| crystal | space group | system | method | remark | result |
|---|---|---|---|---|---|
| gas-phase formation of SiHCl2OOH and H2 from SiH2Cl2 and H2O2 by protonolysis | - | - | CCSD(T)//ωB97X-D3(BJ) | the same calculation in ωB97M-V missed its lab check on activation energies | enthalpy barrier at 298 K with respect to the free reactants on the singlet potential energy surface 137.9 kJ mol⁻¹ |
| free-standing (0001) film of 10 cation layers cut from layered hexagonal (P63/mmc) ZnO | - | indexing cell: 3.4 × 3.4 × 4.4 Å, adsorbates: none | r2SCAN+rVV10 | not checked against measurements | effective coordination number (ECoN) of cation layer 1, counted from the surface (average of the two surfaces) 3.7; effective coordination number (ECoN) of cation layer 2, counted from the surface (average of the two surfaces) 4.4; effective coordination number (ECoN) of cation layer 3, counted from the surface (average of the two surfaces) 4.5; effective coordination number (ECoN) of cation layer 4, counted from the surface (average of the two surfaces) 4.4; effective coordination number (ECoN) of cation layer 5, counted from the surface (average of the two surfaces) 4.5 |
| NiAl | Pm-3m | free-standing 0.72 nm thick (100) film, 5 atomic layers, both faces Al-terminated, with 6.1 N atoms/nm² adsorbed in an ordered layer on the top face, 300 K, current along [010] | r2SCAN | not checked against measurements | ballistic electrical conductance per unit transverse length 6.98 G₀/nm; ballistic conductance per unit area 0.757 ×10¹⁵ S/m²; (G_bal/A)/(G_bal/A)_bulk 0.766; fraction of bulk conductivity at the same constant scattering time 0.675 |
| Si(111) with every top Si atom bearing a single H | - | etch step (*Si)2SiF2 + F2(g) → (*Si)SiF3 + *SiF (F2 breaking the Si-Si back bond; once the site has reacted with 1 HF), 1.15 nm^2 surface supercell | RPBE//r2SCAN+rVV10 | not checked against measurements; a ligand bridges two atoms, which the equation doesn't show; other bonds change too | energy change from the separated reactants to the product -5.00 eV |
| 4H-SiC | - | (v_Si–C_Si) defect complex, 4H polytype, charge -3, spin 1/2, on the hexagonal site of Si and the quasi-cubic site of Si, about Cs symmetry, nucleus: Si with 4 C at 1.87 to 1.89 Å, 4.64 Å from the atom with the most spin, mean of 2 alike | PBEsol on HSE06 geometries | - | net spin within the atom's Voronoi cell 0.008 electrons |
| SiHCl3(ads) → SiCl3(ads) + H(ads) on Si-terminated NbSi2(10-12) | - | - | RPBE//rev-vdW-DF2 | not checked against measurements | energy of reaction with all species adsorbed separately -0.47 eV |
| perovskite-type SrTiO3 in which yttrium replaces 6 of the strontium atoms and aluminum replaces 6 of the titanium atoms in 8 formula units | - | one special quasirandom structure relaxed to zero stress, space group Pm, pseudocubic a ≤ b ≤ c | r2SCAN+rVV10 | this method missed its lab check; omits the quantum motion that keeps real SrTiO3 non-polar | soft phonon frequency for polarization along a 198 1/cm; frequency of the b-polarised soft phonon 213 1/cm; soft-mode frequency along the c axis 213 1/cm; a-axis soft-mode contribution normalized to the a-axis ionic dielectric constant 0.31; relative contribution of the soft mode to the lattice dielectric constant along b 0.13; soft-mode share of the c-axis lattice permittivity 0.11 |
| gaseous TiCl3Br⁺ | - | doublet, cation of: bromotrichlorotitanium | ωB97X-D3(BJ) | - | shortest central atom–ligand distance d(Ti–Cl) 2.104 Å; longest Ti–Cl distance from the central atom to a ligand 2.185 Å; interatomic distance d(Ti-Br) 2.430 Å; smallest bromine–titanium–chlorine angle 76 degrees; ∠(Br–Ti–Cl)_max 114 degrees; smallest angle subtended at titanium by two bonded chlorine atoms 115 degrees |
| β-Ga2O3 | C2/m | Cr on Ga's site, charge +1, spin 1, on the Ga site with 6 O at a mean 2.00 Å, about Cs symmetry, nucleus: Ga with 4 O at 1.83 to 1.89 Å, 3.44 Å from the atom with the most spin, mean of 2 alike | HSE06 | the isotropic part lacks core polarization | isotropic hyperfine parameter a(⁶⁹Ga) 4.55 MHz; axial hyperfine coupling constant b of ⁶⁹Ga (with A∥ = a + 2b) 0.62 MHz |
| a-TiO2 with an OH site density of 4.1 sites/nm² | - | reaction Ru(tmm)(CO)3 → Ru(tmm)(CO)2* + CO (Ru(tmm)(CO)3 = tricarbonyl(trimethylenemethane)ruthenium) at a full inhibitor layer of pyridine (bound by pyridine + H* → C5H6N*; 1.4 per nm²), simulation cell cross-section 1.46 nm² | HSE06-D3(BJ)//r2SCAN+rVV10 | not checked against measurements; an unconfirmed saddle; one patch of a glass that a learned potential made; the reference layer relaxed to a lower form | TS energy relative to separated reactants 0.92 eV; activation barrier from the adsorbed state 1.77 eV; TS energy on the inhibited surface relative to that on the uninhibited surface, each at its best site 0.12 eV |
| gas-phase formation of HfHF3 and SiH3SiH2F from HfF4 and Si2H6 via ligand exchange | - | - | ωB97M-V//ωB97X-D3(BJ) | not checked against measurements; the saddle lies below the separated products | enthalpy barrier at 298 K with respect to the free reactants on the singlet potential energy surface 85.1 kJ mol⁻¹ |
| product complex of the gas-phase reaction CoCp2 + SiH(NH2)3 → CoHCp + Si(NH2)3(cyclo[CHCHCHCHCH]) | - | doublet; second reactant: a molecular model of a hydride on nitride; surface modeled: silicon nitride | r2SCAN-D4//ωB97X-D3(BJ) | not checked against measurements | enthalpy change from the free reactants at 298 K 61.8 kJ mol⁻¹ |
| low-cristobalite SiO2(101) (NH2 coverage: 4.9 nm⁻²) | - | band of the antisymmetric C-H stretch of CH3 bonded to N (the lower in wavenumber of 2 such; 3 modes per cell) at the reacting site after the step N-H* + Hf(NEtMe)4 → N-Hf(NEtMe)3* + HNEtMe, supercell cross-section 1.6 nm² | rev-vdW-DF2 | one of several forms of this termination; the product may have lower forms | average length of the stretching bonds 1.111 Å |
| the reaction AlBr3* → AlBr2* + Br* on Mo(321) | - | - | r2SCAN+rVV10//rev-vdW-DF2 | the same calculation in rev-vdW-DF2 missed its lab check; no saddle, as the path falls straight to the products; a reactant or product has no intact minimum; further bonds break past the saddle | barrier along the proposed path, relative to the gas-phase reactant -3.73 eV |
| amorphous oxide of In and Zn in the atomic ratio 1:5 | - | O atom (bonded to 1 In and 3 Zn; 3.23 Å from the defect) at an O vacancy (charge +2; the missing O was bonded to 4 Zn; nearest metals Zn at 1.9 Å, Zn at 2.0 Å, Zn at 2.1 Å, Zn at 2.5 Å and Zn at 2.9 Å) | HSE06 on r2SCAN geometries | such values missed their lab check; a learned potential made the glass | nuclear quadrupole coupling constant C_Q of ¹⁷O 1.07 MHz |
| O vacancy with added N near the amorphous Al2O3/amorphous InGa3Zn2O8 interface | - | 0.7 Å into the a-Al2O3 from interface 1 | TASK | one site in one model; the glass itself may hold the carrier; includes a wider rearrangement of the stack; the same calculation in HSE06 missed its lab check | ε(+1/0) − E_VBM, a-InGa3Zn2O8 0.77 eV |